crystal	symmetry	system	functional	result
trigonal SnGaBaH	No. 156	-	r2SCAN with spin-orbit coupling	Rashba parameter at the VBM (r2SCAN) 0.01 eV Å; valley splitting at the valence band maximum (r2SCAN) 0.000 meV
monoclinic BeZnB2O5	No. 14	-	Slack's formula on r2SCAN's elastic constants	κ_L (Slack, 300 K) 4.1 W/m-K
cubic Sn3Ba4	No. 220	-	a learned potential, quasi-harmonic to first order, on a structure that the potential relaxed and DFT didn't	direction-averaged linear CTE at 300 K (MLIP) 16.0 10⁻⁶/K; average coefficient of linear thermal expansion between 300 and 1000 K from a machine-learned interatomic potential 16.2 10⁻⁶/K; MLIP-predicted mode-averaged Gruneisen parameter at T = 300 K 1.22; (∂P/∂T)_V at 300 K from a machine-learned interatomic potential 1.23 MPa/K; axial thermal expansivity along a at T = 300 K using a machine-learned force field 16.0 10⁻⁶/K; linear thermal expansivity parallel to b at T = 300 K (machine-learned force field) 16.0 10⁻⁶/K
Ba2Rh3Ir	R-3m	-	r2SCAN+rVV10	E_f -0.16 eV atom⁻¹
rhombohedral Cd4BaAs3	No. 166	wavelength: 1550, thickness: 10	r2SCAN, from the optical spectrum	intraband plasma energy ħω_p 3.55 eV
tetragonal Cs2ClO4I	No. 121	-	r2SCAN	theoretical energy band gap 4.53 eV
orthorhombic SnRbCsF4	No. 62	-	r2SCAN+rVV10	cell volume per atom 22.3 Å³ per atom
CoBe2	I4/mmm	temperature: 300	PET-OMAD, anharmonic (SCPH) (on a structure that the potential relaxed and DFT didn't)	static ω_min in the supercell (SCPH, ML potential, T = 300 K) 85 cm⁻¹; static frequency of the softest cell-doubling mode at 300 K (SCPH, machine-learned potential) 102 cm⁻¹; σ^A(300 K) from SCPH using an ML potential 0.19; vibrational contribution to the free energy at 300 K by SCPH with a machine-learned force field (MLFF) 54.7 meV per atom; onset temperature of phonon stability (SCPH, ML potential) 0.0 K